trigonal Sn9W4S23 (space group P3) / HSE06 with spin-orbit coupling / share of Rashba's pattern in the conduction edge's spins in HSE06 0.00 % / valley splitting of the valence edge in HSE06 0.000 meV / excess of the least direct gap over the band gap with spin-orbit coupling in HSE06 0.39 eV
AlPO4 (space group P21) / HSE06 with spin-orbit coupling / share of Rashba's pattern in the conduction edge's spins in HSE06 0.00 %